First-principles data

| Crystal | Symmetry | System | Functional | Remark | Result |
|---|---|---|---|---|---|
| hexagonal WC | P-6m2, No. 187 | freestanding [2-1-10]-oriented nanowire, 0.85 nm in diameter,, wire stoichiometry W8C8, 16 atoms in the 1D unit cell, temperature 300 K, axial current flow | r²SCAN | not checked against measurements; magnetic here, unlike the bulk, perhaps spuriously; functionals differ widely on its moments; its moments gain little, and may vanish with more k-points; another spin state competes | ballistic conductance at E − E_F = -0.2 eV 5.30 G₀; ballistic conductance at E − E_F = -0.1 eV 6.09 G₀; ballistic conductance at E − E_F = +0.1 eV 4.81 G₀; ballistic conductance at E − E_F = +0.2 eV 6.81 G₀ |
| monoclinic HfO2 | P2_1/c, No. 14 | pair made of a Zr atom occupying a Hf lattice site and the O vacancy, O sublattice position coordinated by 4 Hf atoms, mean separation 2.20 Å, total spin magnetization 1 μB (charge state +1), 0 μB (charge state 0), metastable state of the +1 defect | DD-r2SCAN + one-dimensional multiphonon theory with HSE06 coupling | other routes probably dominate; such values missed their lab check badly, and real capture can be far faster | direct multiphonon electron capture cross-section at 300 K, charge state +1 3.4e-19 cm² |
| amorphous InGaZnO_x (In/Ga/Zn molar ratio 3/1/1) | - | In atom (bonded to 4 O and 1 H; to 5 O without the defect; 2.04 Å from the defect) at an O vacancy holding one H (charge +1; as H on metal; the missing O was bonded to 2 In and 1 Zn; nearest metals In at 1.9 Å, In at 2.2 Å, Zn at 3.0 Å, Ga at 3.2 Å and In at 3.7 Å) | r²SCAN | such values missed their lab check, which had only other elements; a learned potential made the glass; includes a lasting rearrangement of the glass | quadrupole coupling constant C_Q of ¹¹⁵In 227 MHz; asymmetry parameter of the nuclear quadrupole interaction 0.68 |
| third transition state in the aqueous oxidation of the Ge-Si bond of Ge(OH)2F-SiH3 (a cluster model of SiGe) by HO2⁻ | - | 3 further explicit waters, etchant at 1 mol/L, multistep oxidation; at this point: Ge-Si breaks | B3LYP-D4/C-PCM | - | r(Ge–Si_leaving) 2.587 Å; magnitude of the unstable-mode frequency 112 cm⁻¹ |
| dissociative electron attachment to gas-phase AgCl(CO) producing AgCl⁻ and CO | - | - | CCSD(T)//ωB97X-D3(BJ) | not checked against measurements | thermochemical threshold at 0 K -0.43 eV |
| hexagonal Ti | P6_3/mmc, No. 194 | randomly distributed C interstitials, 12.0 defects per 100 lattice sites, static lattice, directionally averaged | LDA + Kubo-Greenwood on PBEsol geometries | not checked against measurements | ρ_res 131 micro-ohm cm; residual resistivity per unit defect concentration 11 μΩ cm per % of sites |
| Si36N22C28H54 model of a-SiCN:H at 39 at% H | - | reaction Si-C + HCl → Si-Cl + H-C of one molecule with one Si-C bond, one bond chosen for a low TS, 1.92 Å long, coordination 2 N + 2 C at the attacked Si and 1 H + 3 Si at the leaving C, angles to the bond at that C 93°, 102°, 146° | r2SCAN on r2SCAN+rVV10 geometries | the same calculation in r2SCAN+rVV10 missed its lab check on reaction energies; the glass is a bond-switching model | E(product) − E(empty glass) − E(free molecule) -0.83 eV |
| a-InZnO (In:Zn = 2:1) | - | O atom (bonded to 3 In and 1 Zn; 3.76 Å from the defect) at an O vacancy (charge +2; the missing O was bonded to 3 In and 1 Zn; nearest metals In at 2.1 Å, In at 2.2 Å, Zn at 2.3 Å, In at 2.7 Å and Zn at 3.2 Å) | r²SCAN | not checked against measurements; a learned potential made the glass; includes a lasting rearrangement of the glass; without the cell's charged background, about 0.2 eV higher per unit of positive charge; with the core hole its sign may differ | initial-state O 1s core-level binding energy shift relative to the O average in the defect-free film 0.33 eV; initial-state O 1s core-level shift (CLS) from the same atom's binding energy in the pristine structure -0.21 eV |
| InAs (F-43m) with S replacing 3.12% of the As atoms (5.6×10²⁰ cm⁻³) | - | periodically arranged neutral impurities, cell dimensions from r2SCAN+rVV10 for the undoped crystal, no spin-orbit interaction | TASK on r2SCAN geometries | the same calculation in HSE06 missed its lab check | Burstein–Moss shift of the undoped host at the same electron concentration in the rigid-band approximation 1.381 eV; optical effective mass for the same electron doping modeled by a rigid Fermi-level shift in the undoped host 0.263 m₀; unscreened Drude plasma frequency of the pure host with equivalent rigid-band electron doping 1.71 eV |
| wurtzite-structure GaN with 33.3% of its cation sites occupied by Lu | - | cell relaxed to zero stress, single Ga32Lu16N48 SQS, all units switched together via the layered hexagonal phase | r2SCAN+rVV10 | - | volume per cation site at the transition state 24.92 Å3; c/a at the transition state 1.335; calculated band gap (at the transition state) 1.48 eV |
| S substituting for Si at the coincidence interface of tetragonal MoSi2(110) with Ti(0001) | - | one solute atom per 0.71 nm², matched at 4:9 surface cells, rotated by 0.1°, Ti strained by 2.8% and 2.5% | r²SCAN | not checked against measurements; an idealized interface, with no sites tried inside the Ti; a lower structure may exist; a lower, rearranged form isn't counted; the conductor would break within itself first | free-surface segregation energy from a substitutional site in bulk MoSi2 (negative if bound) (solute on the Ti fracture surface) -4.27 eV |
| 2L α-In2Se3 (tetrahedral sides inward, AcBbA/BcCaB → AcBbA/CaAbC sliding) | - | with -2% biaxial strain applied, stacking notation starts at the bottom, capitals mark anions | r2SCAN+rVV10 | not checked against measurements; a layer's own planes slip at some shifts, so it may keep its form only by symmetry; a change to the β form may be easier than sliding | sliding activation barrier E_a 17.34 meV per unit cell; energy barrier per unit area for interlayer sliding 1.285 meV Å⁻² |
| an isolated pair of neutral Sn and La atoms | - | lowest electronic state found, spin-unrestricted | scalar-relativistic r2SCAN | - | net number of unpaired electrons at 1.6 Å 1; net number of unpaired electrons at 1.8 Å 1; net number of unpaired electrons at 2 Å 1; net number of unpaired electrons at 2.2 Å 1; net number of unpaired electrons at 2.4 Å 1; net number of unpaired electrons at 2.6 Å 1 |
| rutile TiO2 with 1 Ti replaced by Hf in a supercell of 8 formula units | - | (110) film clamped to the lattice of RuO2, space group P1, the ideal rutile cell's axes a ≤ b, single domain at 0 K and fixed strain | LDA | the same calculation in r2SCAN+rVV10 missed its lab check; a very soft mode makes the permittivity uncertain normal to the film; functionals disagree on how polar it is; for one orientation of the dopants; the cell is polar, so this may be a frozen ferroelectric's response; undoped rutile TiO2 comes out much too soft | average total (electronic + ionic) dielectric constant 570; static ε_r perpendicular to the film surface 423; static dielectric constant along a 317; static ε_r along b 348; total (ionic + electronic) dielectric constant in the c direction 1050 |
| CH3CHCH on Hf/N-terminated HfN(100) | - | - | r2SCAN+rVV10//rev-vdW-DF2 | the same calculation in rev-vdW-DF2 missed its lab check; the program warned about an electronic state | formation energy (reference species: CH4(g), H2(g)) 2.50 eV |
| clean C54-TiSi2(001) | - | reaction HfCp2Cl2 → Hf(C5H5)Cl2* + C5H5* (with further changes of bonds; HfCp2Cl2 = dichlorobis(cyclopentadienyl)hafnium), A = 1.57 nm², P = 10 Pa | transition-state theory on rev-vdW-DF2//r2SCAN+rVV10 | this method missed its lab check on sticking probabilities; a higher saddle may lie on the way; other bonds change too; the saddle may be that of another motion; the slab has a lower form | log10(k_rev/s⁻¹) at 250 °C 6.7; log10 of the probability of reaction per gas-surface collision at 250 °C 0.0 |